We ran r2SCAN+rVV10 on the reaction N-H* + RuO4 → N-RuO3(OH)* on (101) face of α-cristobalite (SiO2) bearing 4.9 NH2 groups per square nanometer (surface cell area 1.63 nm²) (remark: the slab has a lower form; the surface is metastable, as it has a lower form) and found that its H–O separation at the saddle point for the bond that forms is 1.12 Å, its Ru–N separation at the saddle point for the bond that forms is 2.24 Å, its d_TS(N–H) of the bond cleaved in the reaction is 1.40 Å, its TS imaginary frequency (lower bound) is 917 1/cm and its zero-point energy of the transition state less that of the separated reactants is -0.08 eV.